With BSE on r2SCAN, we obtain for beta-silicon nitride (P6₃/m, No. 176) (element: N, site: N1) a BSE depth of the lowest-energy N K-edge XAS peak below the CBM of -0.7 eV and a X-ray linear dichroism (XLD) at the nitrogen K edge of 1.72 Mb.
Calculations on monoclinic AsN₉ (P2₁/c, No. 14) (element: N, site: N2) with BSE on r2SCAN yield a BSE depth of the lowest-energy N K-edge XAS peak below the CBM of 2.6 eV and a X-ray linear dichroism (XLD) at the nitrogen K edge of 6.46 Mb.